## SnPbGe2P2As2 (Cm), 2 + 2 superlattice
DFT-PBEsol results
mean distance from Sn to its 5 nearest neighbours: 2.719 Å
mean distance from Pb to its 5 nearest neighbours: 2.872 Å